{"formula": "Pd2Ni2AgIn5", "sg": "P3m1", "case": "neutral Ni-site vacancy (site 2 of 2), 30-atom cell, from the pure elements", "xc": "HSE06 hybrid DFT", "remark": "doubtful: it includes the strain energy of another functional's geometry", "defect formation energy [eV]": 0.46}
{"formula": "AgSbSe3", "sg": "C2/m", "xc": "HSE06 hybrid DFT", "density of states within about 0.4 eV of the Fermi level [states/eV per atom]": 0.369}
{"formula": "Hf2ZrTiTe8", "case": "2D slab", "xc": "TM", "density of states within about 0.4 eV of the Fermi level [states/eV per atom]": 0.343}
{"formula": "OsTlO3", "sg": "R-3", "xc": "HISS", "remark": "doubtful: the gap is so narrow that the bands may be crossed or inverted", "computed band gap [eV]": 0.06}
{"formula": "Au5Cu2", "sg": "C2/c", "xc": "GGA-PBEsol", "density of states within about 0.4 eV of the Fermi level [states/eV per atom]": 0.314}
{"formula": "MgZn5SSe5", "sg": "Pm", "xc": "r2SCAN meta-GGA", "volume [Å³/atom]": 22.7}
{"formula": "In5P2As2Sb", "sg": "Cm", "case": "Sn substituting for In (next to 2 As and 2 P), 1 in 15", "xc": "HSE06 hybrid DFT", "remark": "doubtful: it includes the strain energy of another functional's geometry", "substitution energy [eV]": 1.36}
{"formula": "Au2CuSn", "sg": "R3m", "case": "Pd atom occupying an Au lattice site (10-fold site), 1 in 16", "xc": "HSE06 hybrid DFT", "density of states within about 0.4 eV of the Fermi level [states/eV per atom]": 0.258}